Calculated properties

PtNi₂CuAl₄ in P4mm, no. 99, (110) surface plane, 6.2 Å thick film by SG4 (remark: doubtful) => DOS within ~0.2 eV of EF 0.485 states/eV per atom
In5GaSe4S2 in P3m1, neutral S vacancy (site 2 of 2), 36-atom cell, from the pure elements by GAM (remark: doubtful: it includes the strain energy of another functional's geometry) => formation enthalpy 1.83 eV
Ca3Mg2Ag in P4/mmm, neutral Ca vacancy (13-fold site), 24-atom cell, from the pure elements by DFT (PBEsol) => formation enthalpy 1.02 eV
AuAl₇ in Fm3̄m, no. 225, neutral C interstitial (Cᵢ), 64 atoms/cell by HSE06 hybrid DFT => DOS within ~0.4 eV of EF 0.302 states/eV per atom
La₂Sc₃ in R3̄m, no. 166 by DFT (PBEsol) => lowest ω_opt(Γ) (< 0 if imaginary) 40.95 1/cm
YMnGe, (001)-oriented slab, thickness: approx. 14 Å, indexing: ordered cell, substitution: Ga for outermost Y by DFT (PBEsol) => ⟨dNN⟩ 2.601 angstrom, geometric thickness (center to center of the outermost atoms) 10.63 angstrom, separation between a replacement atom and the closest atom in the rest of the thin film 2.551 angstrom
CsBiSTe in R3m, no. 160, neutral Te vacancy defect (v_Te), supercell size: 28 atoms, reference: pure elements by DFT (PBEsol) => formation enthalpy 1.78 eV
CrFe₂Pt₉ in P4/mmm, no. 123, neutral antisite Cr on the Pt sublattice (Cr_Pt) (site 2 of 4), supercell size: 48 atoms, reference: pure elements by r2SCAN meta-GGA (remark: not the ground state) => formation enthalpy 0.13 eV